Simulation summary

We ran DD-RSH-CAM on Ge on Sr's site in cubic SrTiO3 (Pm-3m) (remark: a further charge may be stable) and found that its most positive stable charge is 2 e and its lower limit of the stable charge states is 0.00 e. When MoF6 on θ = 0.5 ML O (threefold hollows, 2×1) on Mo(110) (coverage 0.89 per nm², reacted: split into MoF4 (on Mo and O) and 2 × F (on Mo), 2 Mo-F bonds opened) is calculated with r2SCAN+rVV10 (remark: not checked against measurements; other products may be lower), the energy of reactive adsorption from the gas phase, negative for exothermic adsorption is -3.07 eV. When the 180° domain wall on (010) in polar orthorhombic (Pca21) Hf0.5Zr0.5O2 (with the tetragonal pattern reversed and the polar layers in register, which is locally Pbca, cations ordered in planes that alternate along c, at +1% biaxial strain across the polar axis) is calculated with LDA on r2SCAN+rVV10 geometries (remark: not checked against measurements), the σDW is -18.1 mJ/m² and the barrier for the whole wall to move one step with oxygen crossing the cation plane is 225.8 mJ/m². When electron-impact polar dissociation of Ir(PF3) gas to PF3⁻ + Ir⁺ is calculated with r2SCAN-D4//ωB97X-D3(BJ) (remark: not checked against measurements; a ground state's spin is unsure), the thermochemical onset at 0 K is 11.84 eV. We ran DD-r2SCAN on a pair made of Si at the Zr position and an O interstitial in monoclinic ZrO2 (ground-state structure at each charge state q) (remark: not checked against measurements) and found that its donor level (+1/0) above Ev is 1.62 eV, its pressure dependence of the (+1/0) level above EV, d(ET − EV)/dP is 1 meV/GPa and its ∂(E_CBM − ε(+1/0))/∂P is 1 meV/GPa. When Al at the Li position in ferroelectric LiNbO3 (using elemental reference phases for the atomic chemical potentials) is calculated with r2SCAN with HSE06 band edges (remark: not checked against measurements), the defect formation energy E^f for a mid-gap Fermi level is -3.49 eV and the lowest-formation-energy charge state at midgap is 2 e. We ran r2SCAN+rVV10 on wurtzite AlN with Ga on 8.33% of the cation sites and Gd on 8.33% of the cation sites (stress-free, one quasi-random Al40Ga4Gd4N48 cell, single domain) (remark: this method missed its lab check) and found that its piezoelectric tensor component d33 is 6.1 pm/V, its piezoelectric tensor component d31 is -2.6 pm/V, its piezoelectric tensor component d15 is -3.8 pm/V and its effective piezoelectric coefficient d33,f of a clamped film along c is 4.39 pm/V. When a neutral Ca atom interacting with a neutral Ni atom in vacuum (lowest-lying state found, measured from the free-atom dissociation limit) is calculated with scalar-relativistic LDA (remark: not checked against measurements), the E_int at R = 1.1 Å is 34.24 eV, the E_int at R = 1.2 Å is 18.90 eV, the E_int at R = 1.3 Å is 9.426 eV, the E_int at R = 1.4 Å is 3.739 eV, the E_int at R = 1.5 Å is 0.424 eV and the E_int at R = 1.6 Å is -1.457 eV. We ran DFT (r2SCAN) on interfacial Pt in the Cu(111)/N-TiN(111) coincidence interface (N-terminated TiN) (one solute atom per 0.66 nm², with TiN strained -2.4% and -2.4% to fit a 4:3 surface-cell match at 30° rotation) (remark: not checked against measurements; an idealized interface, with no sites tried inside the TiN) and found that its ΔE_seg^s, bulk Cu substitutional site → Cu fracture surface (negative if segregation is favored) is -0.17 eV. We ran DFT (LDA) on Ba-substituted perovskite SrTiO3 (3 Ba on Sr sites per 4 formula units) (lowest arrangement found, (111) film at 0% biaxial strain, space group Pm, pseudocubic axes a ≤ b ≤ c, single domain at 0 K and fixed strain) (remark: the same calculation in r2SCAN+rVV10 missed its lab check; for one orientation of the dopants; seems to include a switch that may be irreversible; the cell is polar, so this may be a frozen ferroelectric's response; r2SCAN+rVV10 missed a lab check of how strain shifts anatase's soft mode; omits the quantum motion that keeps real SrTiO3 non-polar) and found that its change in out-of-plane polarization from 0 to 1 MV/cm, for the softer sign of the field is 42.42 μC cm⁻² and its out-of-plane Wst at 1 MV/cm (softer field polarity) is 4.36 J/cm³. When an isolated pair of neutral Kr and Ba atoms (lowest electronic state found, classical scattering by the repulsive part of the potential, by centre-of-mass energy) is calculated with scalar-relativistic CCSD(T) (remark: not checked against measurements), the diffusion cross-section Q⁽¹⁾ at E = 100 eV is 6.13 Å², the diffusion cross-section Q⁽¹⁾ at E = 300 eV is 3.61 Å², the diffusion cross-section Q⁽¹⁾ at E = 1000 eV is 1.88 Å² and the diffusion cross-section Q⁽¹⁾ at E = 3000 eV is 0.985 Å². When a C atom (bonded to 3 H and C; one of 2 alike) of intact adsorbed ZnEt2 on β-Si3N4(0001) slab terminated by 6.0 NH2 and 6.0 NH per square nanometer of surface (adsorbed at a surface density of 0.67 × 10¹⁴ per cm²) is calculated with r2SCAN ΔSCF on r2SCAN+rVV10 geometries (remark: not checked against measurements), the core-level C 1s binding-energy shift (relative to C bonded to 3 H and C in gaseous ZnEt2) is -1.78 eV, the initial-state part of the C 1s shift (relative to C bonded to 3 H and C in gaseous ZnEt2) is -0.82 eV and the final-state (screening) part of the C 1s shift (relative to C bonded to 3 H and C in gaseous ZnEt2) is -0.96 eV. When the gas-phase reaction SnMe3(dmp) → SnMe3 + dmp (dmp: 3-dimethylaminopropyl) is calculated with a collision-limit estimate on PBE0-D3(BJ) (remark: not checked against measurements), the upper limit of log10 k∞ (k∞ in s⁻¹) at 200 °C is -9.5, the upper limit of log10 k∞ (k∞ in s⁻¹) at 300 °C is -4.2 and the upper limit of log10 k∞ (k∞ in s⁻¹) at 400 °C is -0.5. We ran ωB97X-D3(BJ) on the gas-phase oxidative addition RuCl2(CO)2 + HCl → RuHCl3(CO)2 and found that its activation entropy at 298 K and 1 bar relative to the separated reactants on the singlet surface is -141.4 J/(mol K) and its ΔZPVE from the separated reactants to the singlet TS is 2.2 kJ/mol. We ran scalar-relativistic ωB97M-V on a neutral Ag atom interacting with a neutral Cs atom in vacuum (lowest-lying state found, classical elastic scattering, repulsive part of the interaction, vs. relative kinetic energy) (remark: not checked against measurements) and found that its diffusion cross-section Q⁽¹⁾ at E = 100 eV is 5.48 Å², its diffusion cross-section Q⁽¹⁾ at E = 300 eV is 3.59 Å², its diffusion cross-section Q⁽¹⁾ at E = 1000 eV is 2.06 Å² and its diffusion cross-section Q⁽¹⁾ at E = 3000 eV is 1.11 Å². When gaseous SnMe3I⁺ (doublet, cation of: iodotrimethyltin) is calculated with ωB97X-D3(BJ), the zero-point vibrational energy (ZPVE) is 2.981 eV. We ran HSE06 on r2SCAN+rVV10 geometries on polar orthorhombic HfO2 (space group 29) with a cation-site Te fraction of 12.5% (0 GPa, Hf28Te4O64 quasirandom supercell, single configuration) (remark: not checked against measurements) and found that its computed band gap (counting any defect levels) is 4.56 eV. We ran r2SCAN ΔSCF on r2SCAN+rVV10 geometries on a C atom (bonded to O and 2 C) of intact adsorbed acetylacetone (enol) on bare TiN(100) surface (adsorbed at a surface density of 0.86 × 10¹⁴ per cm²) (remark: its lab check passed, but had no case like this) and found that its C 1s core-level binding energy relative to EF (calibrated against one experimental peak) is 286.04 eV. When (3-aminopropyl)triethoxysilane adsorbed on amorphous SiO2 with 4.1 F per nm² (associative (non-dissociative) adsorption at 0.69 nm⁻²) is calculated with r2SCAN+rVV10 (remark: one small patch, and a learned potential made the glass; the surface is metastable, as it has a lower form), the surface deformation energy is 1.53 eV, the E_def(adsorbate) is 0.25 eV, the interaction energy of adsorbate and substrate frozen in their adsorbed geometries is -3.07 eV and the nonlocal dispersion component of E_ads is -0.73 eV. We ran r2SCAN-D4//ωB97X-D3(BJ) on the gas-phase ion-pair formation e⁻ + MoCl3(NEt2) → MoCl3⁻ + NEt2⁺ (rearranged) + e⁻ (remark: not checked against measurements) and found that its thermochemical onset at 0 K is 5.84 eV. We ran ωB97M-V//ωB97X-D3(BJ) on gaseous IrO2Cl (name: chlorodioxoiridium) and found that its proportion of O 2p character in the extra electron's orbital in the optimised anion structure is 51 %, its proportion of Ir 5d character in the extra electron's orbital in the optimised anion structure is 47 % and its root-mean-square radius of the excess electron's orbital at the optimized anion geometry is 1.4 angstrom. We ran r2SCAN-D4//ωB97X-D3(BJ) on the gas-phase dissociative electron attachment e⁻ + Hdmamp → CH3C(CH2)(CH3)OH⁻ + NMe2 (parent molecule: 1-dimethylamino-2-methyl-2-propanol) (remark: not checked against measurements) and found that its thermochemical onset at 0 K is 2.49 eV. We ran ωB97M-V//ωB97X-D3(BJ) on the gas-phase dissociative electron attachment e⁻ + GaEt → Ga + C2H5⁻ (remark: not checked against measurements) and found that its thermochemical onset at 0 K is 2.64 eV. We ran DFT (r2SCAN) on substitutional N at the O site in a-InGaZnO with In:Ga:Zn = 1:1:4 (charge 0, with N bonded to Zn at 1.94 Å, Zn at 1.97 Å, Zn at 1.99 Å, Zn at 2.02 Å) (remark: a learned potential made the glass) and found that its q_Bader of that N is -1.24 e. We ran r2SCAN+rVV10 on a polar Pca2_1 Hf0.5Zr0.5O2(111) slab between the (0001) faces of two ruthenium electrodes shorted together (6 cation planes thick, ordered alloy, hcp Ru strained to fit the film, abrupt single-domain model, polarization counted from cubic fluorite, with 1/2 H added for each outermost cation at its top interface, polarized toward the top interface, at the interface that the polarization points away from) (remark: not checked against measurements) and found that its areal density of Hf(film)–Ru(electrode) contacts is 15.5 per nm², its d_min(Hf_film–Ru_electrode) is 3.00 angstrom and its mean interfacial bond length between film Hf and electrode Ru is 3.43 angstrom. When N on O's site in amorphous In-Zn oxide (In:Zn = 1:5) (at an O site originally bonded to Zn at 2.02 Å, Zn at 2.04 Å, Zn at 2.05 Å, In at 2.30 Å) is calculated with DFT (r2SCAN) (remark: a learned potential made the glass; not checked against measurements, and a related check on crystals missed; one site in one model), the reaction energy ΔE for V_O (charge 0) + ½N2 → filled site (charge -1) with EF at the conduction band minimum (negative if favourable) is 0.11 eV and the reaction energy ΔE for V_O (charge +2) + ½N2 → filled site (charge -1) with EF at the conduction band minimum (negative if favourable) is 0.68 eV. When the (310) surface plane of CuAl2 (I4/mcm, #140) (outer planes as cut: Cu2/Al/Al/Al at depths of 0.0/0.3/0.4/1.6 Å, axes: 6.0 × 6.0 × 4.9 Å) is calculated with optB88-vdW//rev-vdW-DF2 (remark: not checked against measurements), the electron work function is 4.38 eV. When the reaction Ru(tmm)(CO)3 → Ru(tmm)(CO)2* + CO* (with further changes of bonds; Ru(tmm)(CO)3 = tricarbonyl(trimethylenemethane)ruthenium) on pristine C54-TiSi2(001) (supercell area 1.57 nm², p_gas = 10 Pa) is calculated with transition-state theory on optB88-vdW//r2SCAN+rVV10 (remark: r2SCAN+rVV10 missed its lab check on sticking probabilities; a higher saddle may lie on the way; other bonds change too; the slab has a lower form; with estimated vibrations), the log10 of the site-normalised net rate (s⁻¹) at 150 °C, parallel reactions not considered is 4.2, the log10 of the site-normalised net rate (s⁻¹) at 250 °C, parallel reactions not considered is 4.2, the log10 of the site-normalised net rate (s⁻¹) at 350 °C, parallel reactions not considered is 4.1 and the log10 of the site-normalised net rate (s⁻¹) at 450 °C, parallel reactions not considered is 4.1. We ran DFT (r2SCAN) on Ge (Fd-3m) with Al on 1.85% of the Ge sites (8.1×10²⁰ cm⁻³) (periodic array of neutral dopants, at the undoped r2SCAN lattice) and found that its average linear lattice expansion if the cell were free to relax is 0.057 % and its ratio of linear lattice strain to dopant concentration, ε/N is 0.71 Å3. When the gas-phase reaction Sn(dmamp)2 + NH3 → Sn(NH2)(dmamp) + Hdmamp (dmamp: 1-dimethylamino-2-methyl-2-propoxo) is calculated with r2SCAN-D4//PBE0-D3(BJ) (remark: not checked against measurements), the ΔrH(298 K) is 82.6 kJ/mol. When an isolated 2.31 nm thick (100) slab of Ir (Fm-3m, #225) (12 monolayers) is calculated with RPBE on rescaled r2SCAN geometries (remark: not checked against measurements), the energy per atom relative to the bulk crystal at 0 K is 0.206 eV per atom and the excess energy normalized by the nominal surface area at 0 K is 2.62 J/m². When Ni–Si vacancy pair in NiSi2 (Fm-3m, #225) is calculated with DFT (r2SCAN) (remark: not checked against measurements; an unusually large prefactor, for which the harmonic approximation is untested), the Vineyard prefactor is 550000 THz.